DFT results

Compound; Space group; Theory; Remark; Result
beta-copper tetraborate; -; DFT-HSE06; -; "largest atom-resolved magnetic moment 0.79 Bohr magnetons; saturation magnetisation μ_0M_s 0.00 T; energy advantage of parallel spin alignment over the best alternative arrangement -5 meV per magnetic atom"
LaFeSi; P4/nmm; DFT-r2SCAN; -; "largest atom-resolved magnetic moment 2.42 Bohr magnetons; saturation magnetisation μ_0M_s 0.00 T; abs(P(E_F)) 0.00 %; energy advantage of parallel spin alignment over the best alternative arrangement -166 meV per magnetic atom"
Mn₃Sb₅O₉I₃; P1̄; r2SCAN+U+rVV10; -; "largest atom-resolved magnetic moment 4.15 Bohr magnetons; saturation magnetisation μ_0M_s 0.00 T; energy advantage of parallel spin alignment over the best alternative arrangement -6 meV per magnetic atom"
MgV₈O₂₀; Pm; r2SCAN+rVV10; the magnetic order is undecided; "largest atom-resolved magnetic moment 0.40 Bohr magnetons; saturation magnetisation μ_0M_s 0.07 T; abs(P(E_F)) 100 %; energy advantage of parallel spin alignment over the best alternative arrangement 0.0 meV per magnetic atom"
MnAl₃; I4/mmm; DFT-r2SCAN; -; "largest atom-resolved magnetic moment 2.90 Bohr magnetons; saturation magnetisation μ_0M_s 0.00 T; abs(P(E_F)) 0.00 %; energy advantage of parallel spin alignment over the best alternative arrangement -39 meV per magnetic atom"
HfTaRe; P4/nmm; DFT-r2SCAN; the magnetic order is undecided; "largest atom-resolved magnetic moment 0.27 Bohr magnetons; saturation magnetisation μ_0M_s 0.00 T; abs(P(E_F)) 0.00 %; energy advantage of parallel spin alignment over the best alternative arrangement -1 meV per magnetic atom"
CeRh2B2C; I4/mmm; DFT-r2SCAN; -; "largest atom-resolved magnetic moment 0.55 Bohr magnetons; saturation magnetisation μ_0M_s 0.00 T; abs(P(E_F)) 0.00 %; energy advantage of parallel spin alignment over the best alternative arrangement -12 meV per magnetic atom"
ZrMnPt₆; P4/mmm; DFT-r2SCAN; -; "largest atom-resolved magnetic moment 4.20 Bohr magnetons; saturation magnetisation μ_0M_s 0.46 T; abs(P(E_F)) 2 %; energy advantage of parallel spin alignment over the best alternative arrangement 6 meV per magnetic atom"
YSc2Al; P4/mmm; DFT-r2SCAN; -; "largest atom-resolved magnetic moment 0.43 Bohr magnetons; saturation magnetisation μ_0M_s 0.18 T; abs(P(E_F)) 29 %; energy advantage of parallel spin alignment over the best alternative arrangement 5 meV per magnetic atom"
FeBe₃; Pm3̄m; DFT-r2SCAN; -; "largest atom-resolved magnetic moment 1.85 Bohr magnetons; saturation magnetisation μ_0M_s 0.59 T; abs(P(E_F)) 57 %; energy advantage of parallel spin alignment over the best alternative arrangement 184 meV per magnetic atom"
Mn₇F₁₆; R3̄; r2SCAN+U; -; "largest atom-resolved magnetic moment 4.16 Bohr magnetons; saturation magnetisation μ_0M_s 0.00 T; energy advantage of parallel spin alignment over the best alternative arrangement -3 meV per magnetic atom"
Ni4As3SeS4; R3; DFT-r2SCAN; the magnetic order is undecided; "largest atom-resolved magnetic moment 0.77 Bohr magnetons; saturation magnetisation μ_0M_s 0.06 T; abs(P(E_F)) 32 %; energy advantage of parallel spin alignment over the best alternative arrangement -28 meV per magnetic atom"
CaVTeO₆; P3̄1c; r2SCAN+U; -; "largest atom-resolved magnetic moment 0.81 Bohr magnetons; saturation magnetisation μ_0M_s 0.00 T; energy advantage of parallel spin alignment over the best alternative arrangement -4 meV per magnetic atom"
Rh₂Sn; Pnma; DFT-r2SCAN; the magnetic order is undecided; "largest atom-resolved magnetic moment 0.21 Bohr magnetons; saturation magnetisation μ_0M_s 0.08 T; abs(P(E_F)) 25 %; energy advantage of parallel spin alignment over the best alternative arrangement 4 meV per magnetic atom"
Na₂VO₃; Pnma; r2SCAN+U; the magnetic order is undecided; "largest atom-resolved magnetic moment 0.73 Bohr magnetons; saturation magnetisation μ_0M_s 0.16 T; energy advantage of parallel spin alignment over the best alternative arrangement 0.0 meV per magnetic atom"
Sc₃Co₂Ge₃; Cmcm; DFT-r2SCAN; -; "largest atom-resolved magnetic moment 1.07 Bohr magnetons; saturation magnetisation μ_0M_s 0.00 T; abs(P(E_F)) 0.00 %; energy advantage of parallel spin alignment over the best alternative arrangement -7 meV per magnetic atom"